Calculated properties

With r²SCAN, we obtain for interstitial Cl in WN (space group Pm-3m) (most stable site, Cl takes a site of N and pushes that atom out, Cl next to 4 W and 8 N, host N displaced off the lattice sites) a shortest Cl-W interatomic distance of 2.32 Å, a shortest Cl-N interatomic distance of 2.89 Å and a distance from Cl to the nearest ideal N lattice site (vacant) of 0.02 Å.